According to HSE06 ΔSCF on r2SCAN+rVV10 geometries, a Mo atom (in a molecule with no bond to the surface; bonded to 12 C) of intact adsorbed Mo(C6H6)2 on a-SiO2 with OH coverage of 4.1 nm⁻² (coverage 0.69 × 10¹⁴ cm⁻²) (remark: not checked against measurements; one small patch, and a learned potential made the glass; the surface is metastable, as it has a lower form; less sure for a transition metal in a compound) has a Mo 3d5/2 BE shift from Mo with 12 bonded C neighbors in Mo(C6H6)2 vapor of 0.21 eV.
At the HSE06 hybrid DFT level, H_i near the interfaces of the HfO2/SiO2/Si(110) stack (1.7 Å into the amorphous HfO2 from interface 3, the second interface of SiO2 with HfO2, bonded to 1 O at charge +1, bonded to 2 Hf at charge -1) (remark: one site in one model; one charge is only metastable; this method missed its lab check; includes rebonding) shows a ΔQ (+1/0) of 5.9 amu^½ Å.
At the LAK on r2SCAN geometries level, an O atom (bonded to 4 In at 2.07 to 2.41 Å) in amorphous In-Ga-Zn-O (In:Ga:Zn = 10:1:1) (pristine structure from quench run 3) (remark: such values missed their lab check; a learned potential made the glass) shows a ¹⁷O quadrupole coupling constant (C_Q) of 3.54 MHz.
At the one-shot HSE06 on r2SCAN+rVV10 orbitals and geometries level, a free-standing (110) film of 6 cation layers cut from tetragonal (P42/nmc) HfO2 (indexed on a 3.6 × 3.6 × 5.2 Å cell, with 1 NH3 taken up on each face per 26 Å² cell) (remark: not checked against measurements; the film left that phase as it relaxed, and what it became depends on the search; sensitive to the arrangement of H; the k-mesh can miss a band edge) shows a two-surface average ionization energy (IE) of 6.68 eV, an EA (average of both surfaces) of 1.32 eV and a calculated band gap (counting any surface states) of 5.36 eV.
According to DFT-LDA, P21/c-phase HfO2 with an uncompensated oxygen-vacancy concentration of 3.12% of oxygen sites (in-plane lattice fixed to that of the (001)-oriented polar phase under 0% biaxial strain, own lowest-energy orientation, Hf32O62 supercell) (remark: not checked against measurements) has a film energy relative to the polar orthorhombic phase (Pca2_1) film of -37.1 meV per formula unit.
At the HSE06 hybrid DFT level, a V_{In}-H_{i} pair in c-In2O3 (ground-state structure at each charge state q) (remark: not checked against measurements) shows an Ω_rel for q = -2 with E_F at the valence-band maximum of 3.4 Å^3, a V_rel (q = -2, E_F = CBM) of -8.5 Å^3, a minimum dE_f/dε over defect orientations for biaxial tensile strain in the (001) plane, q = -2, E_F at the VBM of -76 meV/%, a maximum dE_f/dε over defect orientations for biaxial tensile strain in the (001) plane, q = -2, E_F at the VBM of 3 meV/%, a dE_f/dε for uniaxial stress ∥ [110] (ε > 0 in tension, q = -2, E_F = E_VBM, min. over orientations) of -33 meV/% and a max. dE_f/dε over orientations (uniaxial stress ∥ [110], tensile ε > 0, q = -2, E_F = E_VBM) of 30 meV/%.
At the DFT-LDA level, wurtzite-type AlN with scandium substituted on 33.3% of the cation sites (zero external stress, random alloy modelled by one Al32Sc16N48 SQS) shows a cell parameter a of 3.246 Å and a c-axis lattice parameter of 4.920 Å.
According to transition-state theory on optB88-vdW//r2SCAN+rVV10, the reaction [C5HF6O2]* + MoO2Cl2 → Cl* + [C5HF6O2]MoO2Cl at a full inhibitor layer of hexafluoroacetylacetone (enol) (bound by Hhfac + NH2* → C5HO2F6* + NH3; 1.7 per nm²), less one molecule per cell, on amorphous Si3N4 film surface with NH2 and NH site densities of 4.3 and 4.3 nm⁻², respectively (supercell area 1.16 nm², p_gas = 10 Pa) (remark: not checked against measurements; its edge-sharing tetrahedra may be unusually reactive; one patch of a glass that a learned potential made; the slab has a lower form; with estimated vibrations) has a log10 k_fwd (k_fwd in s⁻¹, adsorbed reactant) at 400 °C of -5.0.
According to LAK on r2SCAN geometries, an O atom (bonded to 2 In and 2 Zn; 3.02 Å from the defect) at an O vacancy holding one H (charge -1; as H on metal; the missing O was bonded to 1 In, 1 Ga and 1 Zn; nearest metals Ga at 1.8 Å, Zn at 2.0 Å, In at 2.5 Å, Zn at 3.0 Å and Zn at 3.3 Å) in amorphous In-Ga-Zn-O (In:Ga:Zn = 2:1:2) (remark: such values missed their lab check; a learned potential made the glass; it may ionize in a larger cell; metals trap two of the electrons, and in HSE06 such forms are almost never as stable as charge +1; includes a lasting rearrangement of the glass) has a ¹⁷O quadrupole coupling constant (C_Q) of 2.63 MHz.
At the HSE06 on r2SCAN geometries level, a Zn atom (bonded to 4 O; 2.47 Å from the defect) at an O vacancy holding one H (charge +1; as H on metal; the missing O was bonded to 2 In, 1 Ga and 1 Zn; nearest metals Ga at 1.9 Å, Zn at 2.5 Å, In at 2.7 Å, In at 3.1 Å and In at 3.6 Å) in amorphous In-Ga-Zn-O (In:Ga:Zn = 3:2:1) (remark: such values missed their lab check; a learned potential made the glass) shows a C_Q(⁶⁷Zn) of 34.4 MHz.
According to G₀W₀@r2SCAN + r2SCAN+rVV10 relaxation energies, Mg_{B} in h-BN (remark: the host's gap may be too narrow; not converged with the cell's size; not checked against measurements) has a transition level ε(-1/0) measured from the VBM of 2.35 eV.
At the DFT (PBEsol) level, interstitial S in wurtzite AlN (space group P63mc) (in the lowest form on its migration path) (remark: not checked against measurements) shows a relaxation volume ΔV_rel of the 0 charge state of 18.4 Å^3.